Computed values

| crystal | case | functional | result |
|---|---|---|---|
| adsorbed Nb cluster of size n = 4 on W(110) | lowest-energy 2D structure, lying flat | r2SCAN+rVV10 | shortest Nb-Nb distance within the cluster 2.73 Å; shortest distance to a surface W atom 2.59 Å; net Bader charge on the cluster 1.03 e; net Hirshfeld spin moment on the cluster 0.4 μB; adhesion energy against the free cluster frozen in this shape (positive if bound) 18.30 eV |
| Nb_4 supported on single-layer h-BN | lowest-energy 2D structure, lying flat | r2SCAN+rVV10 | shortest Nb-Nb distance within the cluster 2.40 Å; shortest distance to a surface N atom 2.26 Å; net Bader charge on the cluster 1.10 e; net Hirshfeld spin moment on the cluster 1.9 μB; adhesion energy against the free cluster frozen in this shape (positive if bound) 2.91 eV |
| a 5-atom Nb cluster on bare TiN(100) | lowest heaped or upright form | r2SCAN+rVV10 | shortest Nb-Nb distance within the cluster 2.59 Å; shortest distance to a surface N atom 2.04 Å; net Bader charge on the cluster 0.86 e; net Hirshfeld spin moment on the cluster 1.8 μB; adhesion energy against the free cluster frozen in this shape (positive if bound) 10.19 eV |